Computed values

Calculations on surface decomposition of HN(CH$_3$)$_2$* to N(CH$_3$)$_2$* + H* on the Si termination of CoSi$_2$(111) with rev-vdW-DF2 yield a N-H bond length in the transition state (breaking bond) of 1.55 angstrom, a magnitude of the imaginary vibrational wavenumber at the saddle point, slab kept rigid of 921 cm^-1, a Bader charge on the adsorbate in the transition state (net) of -0.46 e and a ZPVE correction to the forward barrier height of -0.26 eV.
Calculations on (Sc, Ta):ZrO$_2$, antipolar orthorhombic Pbca, Sc/(all cations) = 3.12%, Ta/(all cations) = 3.12% (stress-free, one quasi-random Zr30ScTaO64 cell) with PBEsol (remark: not checked against measurements) yield an energy relative to the polar orthorhombic Pca2_1 phase of -11.4 meV per formula unit.
With r²SCAN+rVV10, we obtain for a freestanding (0001)-oriented α-Al$_2$O$_3$ (corundum structure, R$\bar{3}$c) film 4 cation layers thick (indexed on a 4.8 × 4.8 × 13.0 Å cell, bare) (remark: not checked against measurements) a tensile surface stress along the 4.75 Å in-plane lattice vector (compression negative) of -4.47 N/m, a tension-positive surface stress at right angles to the cell's 4.75 Å side of -4.47 N/m and a magnitude of the surface shear stress along the 4.75 Å cell edge of 0.00 N/m.
Calculations on Si-O bond breaking by acid hydrolysis (H$_3$O⁺, aqueous) in the Si(OSiH$_3$)(OH)F-OSiH$_3$ cluster model of SiO$_2$ (3 further explicit waters, etchant at 1 mol/L, associative path) with PBE0-D3(BJ)/SMD//B3LYP-D4 (remark: this method missed its lab check; the change with temperature is unreliable; probably too high, as the hydronium must stay beside the bond) yield a base-10 logarithm of the per-bond Eyring rate in s⁻¹ at 80 °C and an etchant concentration of 1 mol L⁻¹ of -1.0 and a base-10 logarithm of the per-bond Eyring rate in s⁻¹ at 160 °C and an etchant concentration of 1 mol L⁻¹ of -0.6.
With r²SCAN, we obtain for a substitutional Be impurity at the Ga site in β-gallium oxide (space group C2/m, No. 12) (charge -1, on the Ga site with 4 O at 1.84 to 1.87 Å) (remark: such values missed their lab check) a mean initial-state O 1s binding energy shift of 2 atoms at 1.6 Å from the defect centre, relative to the pristine crystal of -0.97 eV, a defect-induced change in the 1s binding energy of one oxygen atom 1.7 Å from the center of the defect (initial-state model, relative to the perfect crystal) of -1.05 eV, a defect-induced change in the 1s binding energy of one oxygen atom 1.8 Å from the center of the defect (initial-state model, relative to the perfect crystal) of -1.01 eV, a defect-induced change in the 1s binding energy of one oxygen atom 3.3 Å from the center of the defect (initial-state model, relative to the perfect crystal) of -0.37 eV, an oxygen 1s initial-state chemical shift in binding energy, referenced to the perfect lattice and averaged over the 2 atoms in the lower-valued of 2 distinct sets lying 3.4 Å from the centre of the defect of -0.35 eV and an initial-state O 1s core-level binding energy shift relative to the pristine crystal for an atom 3.4 Å from the defect center (higher value of 2 inequivalent site types at that distance) of -0.30 eV.
With LAK on r²SCAN geometries, we obtain for an O atom (bonded to 2 In and 2 Zn at 2.01 to 2.59 Å) in amorphous phase of In-Ga-Zn-O with 5:1:6 cation stoichiometry (defect-free, quenched sample 2) (remark: such values missed their lab check; a learned potential made the glass) a ¹⁷O quadrupole coupling constant (C_Q) of 2.68 MHz.
With HISS + transition-state theory with a kT/h prefactor, we obtain for Ge dangling bond back-bonded to two Ge and one O near the Al$_2$O$_3$/Ge(001) interface (0.3 Å into the Ge from interface 2, the lower (001) face of Ge against Al2O3, total charge 0, reaction: Ge• + H2 → Ge-H + H) (remark: one path at one site in one model; the released atom ends up bonded, not free; an end point may not be fully relaxed; more than one step, with one saddle converged; not checked against measurements) a common logarithm of the zero-point-corrected back-reaction rate in s⁻¹ at 125 °C of 2.8 and a common logarithm of the zero-point-corrected back-reaction rate in s⁻¹ at 400 °C of 7.2.
With DD-RSH-CAM, we obtain for a Cu interstitial defect in diamond cubic silicon (remark: a lower state may be missing; this method missed its lab check) a highest stable charge q of 1 e and a lowest stable net charge of 0.00 e.
With HSE06 on r²SCAN geometries, we obtain for a Ga atom (bonded to 4 O at 1.82 to 1.93 Å) in amorphous phase of In-Ga-Zn-O with 3:1:2 cation stoichiometry (defect-free, quenched sample 5) (remark: such values missed their lab check; a learned potential made the glass; the sign means little, as η is near 1) a ⁷¹Ga quadrupolar coupling constant C_Q of 16.7 MHz.
Calculations on La-doped polar orthorhombic Hf$_{0.5}$Zr$_{0.5}$O$_2$ (Pca2₁) with La on 6.25% of cation sites and charge-compensating vacancies on 1.56% of O sites (clamped to the polar phase's (001) plane at -1% biaxial strain, in its own lowest orientation, one quasi-random Hf15Zr15La2O63 cell) with r²SCAN+rVV10 (remark: not checked against measurements) yield a ΔE relative to the polar Pca2_1 film of 0.0 meV per formula unit.
With r²SCAN+rVV10, we obtain for a Hf atom (bonded to 3 N and 5 C, and to O of the surface) of intact adsorbed HfCp(NMe2)3 on amorphous SiO$_2$ after drying, with 1.4 free OH/nm² and exposed, strained Si centers (coverage 0.69 per nm²) (remark: one small patch, and a learned potential made the glass; the surface is metastable, as it has a lower form; partly dissociated, with a bond stretched by over 18%) a minimum Hf–N bond length of 2.02 angstrom, a longest Hf-N bond distance of 2.49 angstrom, a minimum Hf–C bond length of 2.48 angstrom, a longest Hf-C bond distance of 2.59 angstrom, a Hf–O(surf) bond length of 2.04 angstrom and a perpendicular height above the outermost heavy atom of the adsorbate-free substrate of 1.3 angstrom.
Calculations on the reaction MoN* → Mo* + N* on Mo/N-terminated β-Mo2N(001) with optB88-vdW//rev-vdW-DF2 (remark: this method puts whole depositions too far uphill) yield a reaction energy with each species adsorbed separately of 0.26 eV.